r2SCAN+rVV10 run on antipolar Pbca ZrO2 with cation-site fractions of 12.5% Mo and 6.25% compensating vacancies, fully relaxed, single Zr26Mo4O64 SQS finished: average volume per cation = 33.09 Å3
r2SCAN+rVV10 run on calcium-doped wurtzite ZnO (4.17% of cation sites), 0 GPa, one Zn46Ca2O48 quasirandom supercell, spatially uniform +P to −P switching through P6_3/mmc finished: transition-state cell volume normalized per cation site = 22.75 Å3, (c/a)_TS = 1.299, calculated band-gap energy (at the transition state) = 1.5 eV
r2SCAN+rVV10 run on Mg-substituted polar orthorhombic Hf0.5Zr0.5O2 with Mg on 3.12% of cation sites and 1.56% of the O sites vacant to compensate it, lattice-matched to the polar phase's (001) plane under -2% biaxial strain, own minimum-energy orientation, cation disorder from a single Zr16Hf15MgO63 SQS finished: average volume per cation = 33.38 Å3, average biaxial film stress σf (compressive negative) = -1.4 GPa
r2SCAN+rVV10 run on Hf-doped wurtzite AlN with Hf on 12.5% of cation sites and charge-compensating vacancies on 4.17% of cation sites, fully relaxed, single Al40Hf6N48 SQS finished: average volume per cation = 21.69 Å3, ratio of the c to the a lattice parameter = 1.558, u_avg (wurtzite internal parameter) = 0.3941
r2SCAN+rVV10 run on Hf0.5Zr0.5O2 in the tetragonal P42/nmc structure with Ga replacing 6.25% of the cations, charge-balanced by vacancies on 1.56% of the O sites, lattice-matched to the polar phase's (001) plane under +1% biaxial strain, own minimum-energy orientation, cation disorder from a single Hf15Zr15Ga2O63 SQS (remark: the tetragonal cell is distorted, and is tetragonal only on average; the atoms moved further after the cell was relaxed, which leaves some stress) finished: average volume per cation = 33.86 Å3, average biaxial film stress σf (compressive negative) = 2.3 GPa
r2SCAN+rVV10 run on wz-AlN:Zn,Hf with 12.5% Zn and 12.5% Hf as percentages of all cation sites, 0 GPa, one Al36Zn6Hf6N48 quasirandom supercell, spatially uniform +P to −P switching through P6_3/mmc finished: transition-state cell volume normalized per cation site = 21.04 Å3, (c/a)_TS = 1.284, calculated band-gap energy (at the transition state) = 1.6 eV
r2SCAN+rVV10 run on polar orthorhombic (space group No. 29) Hf0.5Zr0.5O2 co-substituted with Gd (12.5% of cation sites) and Ti (6.25% of cation sites) plus compensating O-site vacancies (3.12% of O sites), fully relaxed, one Hf13Zr13Gd4Ti2O62 SQS, lowest unconstrained polarization switching pathway found for 32 f.u. (remark: the polar phase is strongly distorted; 4f levels left out) finished: transition-state cell volume normalized per cation site = 34.26 Å3, calculated band-gap energy (at the transition state) = 3.5 eV
r2SCAN+rVV10 run on layered hexagonal ZnO alloyed with Mg (25% of the cation sublattice), flat layers imposed, fully relaxed, single Zn36Mg12O48 SQS finished: average volume per cation = 22.25 Å3, ratio of the c to the a lattice parameter = 1.269
r2SCAN+rVV10 run on polar orthorhombic (Pca21) HfO2 with Mg on 3.12% of the cation sites and compensating vacancies on 1.56% of the O sites, (001) film at -3% biaxial strain, one quasi-random Hf31MgO63 cell finished: average volume per cation = 31.78 Å3, mean anion polar displacement (fluorite reference) = 0.295 Å, average biaxial film stress σf (compressive negative) = -15.7 GPa
r2SCAN+rVV10 run on zinc blende AlN with Mg on 12.5% of the cation sites and Sn on 12.5% of the cation sites, stress-free, one quasi-random Al36Mg6Sn6N48 cell finished: average volume per cation = 22.35 Å3
r2SCAN+rVV10 run on gadolinium-doped wurtzite AlN (16.7% of cation sites), film orientation (0001), biaxial strain +2%, one Al40Gd8N48 SQS, switching path: uniform, via layered hexagonal (remark: 4f levels left out) finished: transition-state cell volume normalized per cation site = 21.66 Å3, (c/a)_TS = 1.402, calculated band-gap energy (at the transition state) = 2.2 eV
r2SCAN+rVV10 run on Mg-substituted polar orthorhombic HfO2 with Mg on 9.38% of cation sites and 4.69% of the O sites vacant to compensate it, fully relaxed, single Hf29Mg3O61 SQS finished: average volume per cation = 32.87 Å3, mean anion polar displacement (fluorite reference) = 0.231 Å